When Rb2UOs3O12 (C2) is calculated with r²SCAN, the elastic constant (C46) is 7.2 GPa.
We ran r²SCAN on V2CoS4 (No. 12) and found that its elastic constant (C11) is 140 GPa, its elastic constant (C12) is 30.2 GPa, its elastic constant (C13) is 43.3 GPa, its elastic constant (C22) is 169 GPa, its elastic constant (C23) is 58.2 GPa and its elastic constant (C33) is 159 GPa.
When GaLa3Se6 (No. 36) is calculated with r2SCAN+rVV10, the elastic constant (C44) is 17.6 GPa, the elastic constant (C55) is 17.2 GPa and the elastic constant (C66) is 19.3 GPa.
We ran r²SCAN on SrMg2P2 (P-3m1) and found that its elastic constant (C11) is 118 GPa, its elastic constant (C12) is 33.9 GPa, its elastic constant (C13) is 28.3 GPa, its elastic constant (C33) is 108 GPa, its elastic constant (C44) is 49.0 GPa and its elastic constant (C14) is 3.0 GPa.
When C8H10BrN3O2 (No. 9) is calculated with r2SCAN+rVV10, the elastic constant (C11) is 41.2 GPa, the elastic constant (C12) is 18.0 GPa, the elastic constant (C13) is 10.1 GPa, the elastic constant (C22) is 66.6 GPa, the elastic constant (C23) is 8.8 GPa and the elastic constant (C33) is 21.0 GPa.
We ran r²SCAN on Ga2Cu3Ni3 (No. 47) and found that its elastic constant (C11) is 245 GPa, its elastic constant (C12) is 139 GPa, its elastic constant (C13) is 156 GPa, its elastic constant (C22) is 244 GPa, its elastic constant (C23) is 149 GPa and its elastic constant (C33) is 233 GPa.
When Y2ON (No. 15) is calculated with r²SCAN, the elastic constant (C44) is 103 GPa, the elastic constant (C55) is 101 GPa, the elastic constant (C66) is 134 GPa, the elastic constant (C15) is -3.0 GPa, the elastic constant (C25) is 0.4 GPa and the elastic constant (C35) is -2.4 GPa.
When BiSrO3 (No. 148) is calculated with r²SCAN, the elastic constant (C11) is 174 GPa, the elastic constant (C12) is 103 GPa, the elastic constant (C13) is 58.5 GPa, the elastic constant (C33) is 104 GPa, the elastic constant (C44) is 37.7 GPa and the elastic constant (C14) is 1.2 GPa.
We ran r²SCAN on Pt3ScCa2Ge4 (No. 115) and found that its elastic constant (C11) is 129 GPa, its elastic constant (C12) is 77.3 GPa, its elastic constant (C13) is 96.8 GPa, its elastic constant (C33) is 153 GPa, its elastic constant (C44) is 37.1 GPa and its elastic constant (C66) is 30.1 GPa.
When Ga3CuY4 (No. 123) is calculated with r²SCAN, the elastic constant (C11) is 130 GPa, the elastic constant (C12) is 28.3 GPa, the elastic constant (C13) is 55.5 GPa, the elastic constant (C33) is 108 GPa, the elastic constant (C44) is 53.6 GPa and the elastic constant (C66) is 28.6 GPa.
We ran r²SCAN on Zn2SrAs2 (No. 164) and found that its elastic constant (C11) is 127 GPa, its elastic constant (C12) is 31.1 GPa, its elastic constant (C13) is 31.3 GPa, its elastic constant (C33) is 114 GPa, its elastic constant (C44) is 29.7 GPa and its elastic constant (C14) is 7.2 GPa.
When Mn2CaO6 (No. 12) is calculated with r2SCAN+U, the elastic constant (C11) is 232 GPa, the elastic constant (C12) is 104 GPa, the elastic constant (C13) is 67.8 GPa, the elastic constant (C22) is 222 GPa, the elastic constant (C23) is 80.1 GPa and the elastic constant (C33) is 142 GPa.
We ran r²SCAN on silver lanthanum molybdate (No. 82) and found that its elastic constant (C16) is 11.0 GPa.
We ran r²SCAN on SnPdSc2 (No. 11) and found that its elastic constant (C44) is 56.3 GPa, its elastic constant (C55) is 34.0 GPa, its elastic constant (C66) is 67.7 GPa, its elastic constant (C15) is 19.5 GPa, its elastic constant (C25) is 0.7 GPa and its elastic constant (C35) is -8.7 GPa.
We ran r²SCAN on Au2IrY3 (No. 123) and found that its elastic constant (C11) is 140 GPa, its elastic constant (C12) is 98.8 GPa, its elastic constant (C13) is 83.1 GPa, its elastic constant (C33) is 147 GPa, its elastic constant (C44) is 39.2 GPa and its elastic constant (C66) is 37.8 GPa.
When C19H12CoN4O4 (Cc) is calculated with r2SCAN+rVV10, the elastic constant (C11) is 105 GPa, the elastic constant (C12) is 12.0 GPa, the elastic constant (C13) is 0.3 GPa, the elastic constant (C22) is 50.9 GPa, the elastic constant (C23) is 11.4 GPa and the elastic constant (C33) is 19.5 GPa.